Calculated properties

Q: What does RPBE give for the Ge5 Mo1 Nb4 Sb5 (001) surface [P4/n, No. 85]?
A: The adsorption energy of H by RPBE is 0.18 eV, the adsorption energy of CH3 by RPBE is 0.73 eV and the adsorption energy of H less that of CH3 by RPBE is -0.55 eV.

Task: estimate the HSE06 result for Mg16 O32 Sb1 Zr7 [P2/m, No. 10].
Answer: calculated band gap 2.31 eV

Task: estimate the r2SCAN result for the Ru6 Ta1 V3 (100) surface [P2₁/m, No. 11].
Answer: work function 4.04 eV

Q: What does r2SCAN give for a neutral O vacancy in PbHfO4 [P2/c]?
A: The change of the net moment by a vacancy is 0.00 μB.

Task: estimate the r2SCAN result for Ac1 Ag1 As2 Mg1 [P3m1, No. 156].
Answer: formation energy -1.00 eV/atom

Task: estimate the r²SCAN+U+rVV10 result for Co1 Mo1 O6 Te1 [P2₁2₁2, No. 18].
Answer: bulk modulus 71 GPa

Task: estimate the r2SCAN result for the Heusler Fe₂VAl (110) surface (treated as non-magnetic).
Answer: surface energy 3.30 J/m2

Q: What does r2SCAN give for orthorhombic dicalcium germanide?
A: The density is 3.04 g/cm³, the energy above competing phases is -74 meV/atom and the cohesive energy is 3.41 eV/atom.